Simulation summary

HSE06-D3(BJ)//r2SCAN+rVV10 gives the reaction O-ZrI3* + NH3 → O-ZrI2(NH2)* + HI (co-reactant's ligand exchange; following O-H* + ZrI4 → O-ZrI3* + HI; the grafted Zr is bonded to one O and one OH of the surface) on α-cristobalite SiO2(101) with 4.9 single silanols per nm² (1.63 nm² cell) (remark: r2SCAN+rVV10 missed its lab check on barriers) a forward barrier from the adsorbed state of 1.88 eV, a transition-state energy relative to the separated reactants of 0.74 eV, a reverse barrier from the adsorbed products of 0.36 eV and an effective barrier with desorption included (largest climb from any state to a later one along the reaction path) of 2.16 eV.